{"compound": "Na2CaCdAs2", "space_group": "Pmc2_1", "method": "HSE06", "computed band gap [eV]": 0.84}
{"compound": "RbMnSn2Br8", "space_group": "P-1", "method": "HSE06", "computed band gap [eV]": 0.00}
{"compound": "TlTbSe2", "space_group": "R-3m", "method": "HSE06", "remark": "4f levels left out", "computed band gap [eV]": 1.72}
{"compound": "Na3Y2MoO6", "space_group": "C2/m", "method": "HSE06", "computed band gap [eV]": 3.26}
{"compound": "C5H6N2", "space_group": "P2_12_12_1", "method": "HSE06", "computed band gap [eV]": 4.61}
{"compound": "Fr4OsO4", "space_group": "I4/m", "method": "HSE06", "computed band gap [eV]": 2.16}
{"compound": "BaBiCoO4", "space_group": "P-1", "method": "HSE06", "computed band gap [eV]": 3.62}
{"compound": "BaPdZn", "space_group": "P-6m2", "method": "r2SCAN", "computed band gap [eV]": 0.00}
{"compound": "Ag3GeI2F6", "space_group": "C2/m", "method": "r2SCAN", "computed band gap [eV]": 0.00}
{"compound": "TbDyO2(CN2)", "space_group": "P3m1", "method": "HSE06", "remark": "4f levels left out", "computed band gap [eV]": 5.17}
{"compound": "RbFeCr2O8", "space_group": "Pnma", "method": "HSE06", "computed band gap [eV]": 3.32}
{"compound": "La6FeAu2", "space_group": "P2_1/c", "method": "r2SCAN", "computed band gap [eV]": 0.00}
{"compound": "RbTl2USe4", "space_group": "P2/m", "method": "HSE06", "computed band gap [eV]": 1.08}
{"compound": "TlPaTiO5", "space_group": "C2/c", "method": "HSE06", "computed band gap [eV]": 4.43}
{"compound": "RbNpH2Br8", "space_group": "P-1", "method": "HSE06", "computed band gap [eV]": 1.81}
{"compound": "MnPtSbO6", "space_group": "C2/c", "method": "HSE06", "computed band gap [eV]": 1.46}
{"compound": "NiMnSnSe3", "space_group": "P2_1/m", "method": "r2SCAN+rVV10", "computed band gap [eV]": 0.00}
{"compound": "ScFeRh2Sb2", "space_group": "Pmn21", "method": "HSE06", "computed band gap [eV]": 0.00}
{"compound": "In5Ga2Bi4", "space_group": "P-1", "method": "r2SCAN+rVV10", "computed band gap [eV]": 0.00}
{"compound": "Rb2SnBrCl5", "space_group": "I4mm", "method": "HSE06", "computed band gap [eV]": 3.30}
{"compound": "BaCaZnAs2", "space_group": "Cmc21", "method": "HSE06", "computed band gap [eV]": 1.05}
{"compound": "CaRu2PN", "space_group": "Cmcm", "method": "HSE06", "computed band gap [eV]": 0.00}
{"compound": "RbTlPuF6", "space_group": "P-31c", "method": "r2SCAN+U", "computed band gap [eV]": 2.16}
{"compound": "Cs3Sr2Br2Cl5", "space_group": "I4/mmm", "method": "HSE06", "computed band gap [eV]": 5.84}
{"compound": "NpI2Br2", "space_group": "P2/m", "method": "r2SCAN+rVV10", "computed band gap [eV]": 0.98}
{"compound": "SrS3O10", "space_group": "P2_1/c", "method": "r2SCAN", "computed band gap [eV]": 5.94}
{"compound": "CsK2PuO5", "space_group": "Immm", "method": "HSE06", "computed band gap [eV]": 3.17}
{"compound": "Ti2CoSi2", "space_group": "C2/m", "method": "r2SCAN", "computed band gap [eV]": 0.00}
{"compound": "SnO(SO4)", "space_group": "C2/c", "method": "HSE06", "computed band gap [eV]": 4.94}
{"compound": "K6PbI8", "space_group": "Fm-3m", "method": "HSE06", "computed band gap [eV]": 4.23}
{"compound": "Cs3Ga4Al5", "space_group": "I-4m2", "method": "HSE06", "computed band gap [eV]": 0.31}
{"compound": "Sr3Au4Al4", "space_group": "I-43m", "method": "r2SCAN", "computed band gap [eV]": 0.00}